| Formula | Space group | Case | Method | Remark | Result |
|---|---|---|---|---|---|
| trigonal Ta2MoCo8Ni | P3m1, trigonal | neutral molybdenum-on-tantalum antisite defect (MoTa) (next to 10 Co, 3 Ni and 3 Ta), 36-atom cell | GGA-PBEsol | - | mean outward shift of the defect site's first shell of neighbours -0.014 Å; largest shift of a host atom 0.042 Å |
| IrNiCu2Al4 | Cmm2 | Pt substituting for Ir, 1 in 4 | LDA | - | density of states within about 0.4 eV of the Fermi level 0.277 states/eV per atom |
| In2Al4N3P3 | P1 | neutral In-on-Al antisite (site 1 of 4), 24-atom cell, from the pure elements | PET-OMAD-S (machine-learned potential) | - | formation energy 2.07 eV |
| monoclinic Mg2Zn3S4Se | Cm, monoclinic | (0 1 0) slab, 3.9 Å film | MACE-MPA-0 (machine-learned potential) | - | surface energy 0.35 J/m2 |
| triclinic CuInBrI3 | P1, triclinic | - | DD-RSH-CAM | - | computed widest gap near the Fermi level 4.213 eV; computed gap between filled and empty levels 4.213 eV |
| monoclinic FePdNi4 | C2/m, monoclinic | (1 1 0) slab, 12.8 Å film | r²SCAN | - | computed band gap 0.00 eV |
| tetragonal MgYGe | I4/mmm, tetragonal | - | r²SCAN | - | lattice constant a 4.183 Å; lattice constant c 15.26 Å |
| MoPtNi4 | F-43m | neutral Mo-on-Ni antisite, 24-atom cell, from the pure elements | HSE | doubtful: it includes the strain energy of another functional's geometry | formation energy 0.17 eV |
| monoclinic Cd3HgSe4 | Pm, monoclinic | neutral mercury vacancy defect (VHg), 32-atom cell | BEEF-vdW | doubtful: the moment doesn't fit the electron count, so bands are partly filled on this k-mesh | net spin moment of the cell 1.248 μB; largest spin moment on one atom 0.141 μB |
| orthorhombic InAlP2 | Pmm2, orthorhombic | - | GGA-PBEsol | - | lattice constant a 4.010 Å; lattice constant b 4.010 Å; lattice constant c 16.99 Å |
| Co2PtPd | P4/nmm | - | GGA-PBEsol | - | lowest optical phonon at the zone centre (negative if imaginary) 59.50 cm⁻¹ |
| tetragonal RbAgI2 | I-4m2, tetragonal | - | LDA | doubtful: it includes the strain energy of another functional's geometry | formation energy -1.09 eV/atom |
| CoNi2Sn4 | C2/m | - | MACE-MPA-0 (machine-learned potential) | - | volume 18.1 Å³/atom |
| monoclinic AgZn4 | C2/m, monoclinic | (1 1 0) slab, 10.5 Å film | vdW-DF-cx | - | density of states within about 0.2 eV of the Fermi level 0.305 states/eV per atom |
| orthorhombic CrIr5 | Cmmm, orthorhombic | (0 1 0) slab, 5.7 Å film | PBEsol+DMFT | - | computed band gap 0.00 eV |
| hexagonal Hf4C2SbAs | P-6m2, hexagonal | (11-20) slab, 5.1 Å film | r²SCAN | - | surface energy 2.03 J/m2 |
| orthorhombic Ga4NAs3 | Amm2, orthorhombic | silicon dopant on a gallium site (SiGa) (next to 2 N), 1 in 16 | LDA | - | density of states within about 0.4 eV of the Fermi level 0.120 states/eV per atom |
| cubic LiSr4Bi3O12 | Im-3m, cubic | - | GGA-PBEsol | - | formation energy -1.83 eV/atom |
| hexagonal Sc2TiZn6 | P6/mmm, hexagonal | (10-10) slab, 6.4 Å film | r²SCAN | - | mean distance to the nearest neighbour 2.609 Å; distance between the film's outermost nuclei 4.286 Å; shortest distance between two atoms 2.469 Å |
| D03 Fe3Ga | - | germanium dopant on an iron site (GeFe) (next to 8 Fe), 8.33% Ge | GGA-PBEsol | - | lattice constant a 5.674 Å; mean distance from the doped site to its 8 nearest neighbours 2.438 Å; change in volume per atom 0.450 % |
| tetragonal Ca3Pd2 | P4/mbm, tetragonal | neutral calcium vacancy defect (VCa) (6-fold site), 30-atom cell | r²SCAN | - | mean outward shift of the defect site's first shell of neighbours 0.156 Å; largest shift of a host atom 0.255 Å |
| Nb3Al2C | P4132 | Pb substituting for Nb, 1 in 24 | HSE | - | computed gap between filled and empty levels 0.000 eV |
| triclinic BaNi3Ga2 | P-1, triclinic | (1 0 0) slab, 8.2 Å film | HSEsol | - | computed band gap 0.00 eV |
| Li2TeI6 | - | Sb substituting for Te in a sheet, 1 in 7 | PBEsol+D3 | doubtful: it includes the strain energy of another functional's geometry | substitution energy -0.13 eV |
| triclinic La3YCu4S4Te4 | P1, triclinic | - | PET-MAD-S 1.6+D3(BJ) (machine-learned potential) | - | shear modulus (Hill average) 31.99 GPa; Young's modulus (Hill average) 83.06 GPa; highest zone-centre vibration of the computed cell 292.4 cm⁻¹; energy of mixing from YCuSTe and LaCuSTe in the P21/c structure 3.475 meV/atom; Poisson's ratio (Hill average) 0.298; longitudinal speed of sound in a polycrystal 4.177 km/s |
| antifluorite Rb2O | - | (1 1 0) slab, 14.2 Å film | HISS | - | electron affinity 0.84 eV |
| Sc3CuAl2 | - | (101)-oriented film, about 12 Å thick ({310} on the underlying cubic axes), with Mg for the outermost Al | HSEsol | - | work function 3.10 eV |
| tetragonal Mg2Sc3Cu | P4/mmm, tetragonal | (1 1 0) slab, 6.9 Å film | LDA | doubtful: it includes the strain energy of another functional's geometry | surface energy 1.24 J/m2 |
| orthorhombic Fe2Ir | Cmcm, orthorhombic | (0 0 1) slab, 10.1 Å film | GGA-PBEsol | not the ground state; doubtful | mean distance to the nearest neighbour 2.499 Å; distance between the film's outermost nuclei 8.131 Å; shortest distance between two atoms 2.491 Å |
| Cd3O2S | Cc | As substituting for S, 1 in 6 | GGA-PBEsol | doubtful: the moment doesn't fit the electron count, so bands are partly filled on this k-mesh | computed gap between filled and empty levels 0.000 eV |
| orthorhombic Cu2ZnSiS2Te2 | Fmm2, orthorhombic | arsenic dopant on a sulfur site (AsS), 1 in 8 | PET-OMat-S (machine-learned potential) | - | substitution energy 0.93 eV |
| orthorhombic BaAg2VS4 | I222, orthorhombic | (0 1 0) slab, 10.5 Å film | GGA-PBEsol | - | density of states within about 0.2 eV of the Fermi level 0.308 states/eV per atom; spin polarisation near the Fermi level 99.31 %; largest spin moment on one atom 1.466 μB |